{"compound": "bare AlN(10-10) surface", "system": "surface Al atom (bonded to 3 N, and to Cl of the adsorbate; level with the adsorbate-free surface's top heavy atom; Al-N 1.84 to 1.92 Å, Al-adsorbate Cl 2.28 Å; one of 2 alike) beside intact adsorbed ZrCl4, coverage 1.08 per nm²", "method": "r2SCAN on r2SCAN+rVV10 geometries", "Bader charge on Al in the ground state [e]": 2.40, "Bader charge on core-ionised Al, counting the hole's positive charge [e]": 2.62}
{"compound": "bare, unpassivated (0001) surface of the α polymorph of Al2O3", "system": "surface Al atom (bonded to 3 O, and to N of the adsorbate; 0.3 Å above the adsorbate-free surface's top heavy atom; one of 3 alike) beside intact adsorbed Zr(NMe2)4, coverage 0.73 per nm²", "method": "r2SCAN on r2SCAN+rVV10 geometries", "Bader charge on Al in the ground state [e]": 2.46, "Bader charge on core-ionised Al, counting the hole's positive charge [e]": 2.92, "highest minus lowest initial-state Al 2p3/2 core-level shift (CLS) among like atoms [eV]": 0.06}
{"compound": "bare RuAl(110) surface", "system": "surface Al atom (bonded to 6 Ru and 4 Al, and to I and Ti of the adsorbate; 0.1 Å below the adsorbate-free surface's top heavy atom; one of 2 alike) beside reacted TiI4 (split into I3Ti (on Al and Ru) and I (on Al and Ru)), coverage 1.00 per nm²", "method": "r2SCAN on r2SCAN+rVV10 geometries", "remark": "other products may be lower", "Bader charge on Al in the ground state [e]": 1.95, "Bader charge on core-ionised Al, counting the hole's positive charge [e]": 0.42, "highest minus lowest initial-state Al 2p3/2 core-level shift (CLS) among like atoms [eV]": 0.11}